Within DFT (PBEsol), Ba2PbSnO6 (P4/mmm) is found to have a formation energy of -2.03 eV/atom.
Cd4CI4 (I4/mmm) was studied in WC (remark: doubtful: it includes the strain energy of another functional's geometry), where its formation energy equals 0.13 eV/atom.
SnMoSe4 (P2/m) was studied in rev-vdW-DF2, where its density of states within about 0.2 eV of the Fermi level equals 0.551 states/eV per atom.
Within PBE+D3(BJ), Al4Se3Te3 (P2/m) (-0.5% biaxial strain in the (001) plane) is found to have a lattice constant a of 6.597 Å, a lattice constant b of 3.745 Å, a lattice constant c of 9.671 Å, a density of 5.057 g/cm³, a mean distance to the nearest neighbour of 2.567 Å and a shortest distance from Se to its first shell of neighbours of 2.443 Å.
RuTiO4 (P2_1/c) was studied in rSCAN, where its net magnetic moment equals 0.33 μB/atom.
ordered Ba0.75Sr0.25Si2 (Cmmm) was studied in SevenNet-l3i5 (machine-learned potential), where its formation energy equals -0.34 eV/atom.
In2RbCsCl6 (F-43m) was studied in DFT (PBEsol), where its computed band gap equals 1.14 eV.
Sr3In3Si2TaO14 (P321) was studied in SevenNet-l3i5+D3(BJ) (machine-learned potential) (remark: doubtful: the cell is unstable against strain in DFT), where its shear modulus (Hill average) equals 10.23 GPa, its Young's modulus (Hill average) equals 29.61 GPa, its elastic constant C11 equals 121.5 GPa, its elastic constant C12 equals 81.88 GPa, its elastic constant C13 equals 66.67 GPa and its elastic constant C33 equals 178.2 GPa.
SnVGe2 (P-4m2) was studied in DFT (PBEsol), where its density equals 5.173 g/cm³, its mean distance to the nearest neighbour equals 2.485 Å, its lattice constant a equals 4.229 Å, its lattice constant c equals 5.653 Å and its mean distance from the V site to its 4 nearest neighbours equals 2.420 Å.
Within DFT (PBEsol), ordered Mg0.5Zn0.5O (C2/m) is found to have a shortest distance from Zn to its first shell of neighbours of 2.127 Å and a longest distance from Zn to its first shell of neighbours of 2.138 Å.
Within DFT (PBE), SnTaSr2O6 (P4/mmm) (at 5 GPa) is found to have a computed band gap of 0.00 eV.
Sr6CN2Te (P4/mmm) (at 6 GPa) was studied in HSE06@PBE, where its computed smallest direct gap equals 0.811 eV.
Within hybrid DFT (HSE06), Al2YLaO6 (I-42m) (uniaxially strained by -4.5% along [001]) is found to have a computed smallest direct gap of 5.545 eV.
Within LAK, Ge4WSiO8 (P2/m) is found to have a density of states within about 0.4 eV of the Fermi level of 0.174 states/eV per atom.
Within Vashishta (force field), β-cristobalite SiO2 (Fd-3m) (uniaxially strained by +2.4% along [001]) is found to have an energy relative to the unstrained cell of 1.440 meV/atom and a uniaxial stress, positive in tension of 1.119 GPa.
NbHfO4 (R-3m) (uniaxially strained by +2.4% along [0001]) was studied in DFT (PBE), where its volume equals 10.7 Å³/atom.